According to DFT (r2SCAN), V_O with 2 added F near the a-SiO2/a-InGaZnO4 interface (1.6 Å from interface 1 on the amorphous SiO2 side) (remark: one site in one model; not checked against measurements) has an interstitial-F binding energy (positive if bound) relative to 2 separate F_i 3.8 Å into amorphous SiO2, Fermi energy at the a-InGaZnO4 gap center of 3.30 eV and a BE (positive if bound) vs. 2 separate interstitial F 3.8 Å into a-SiO2, EF set at the a-InGaZnO4 CBM of 3.30 eV.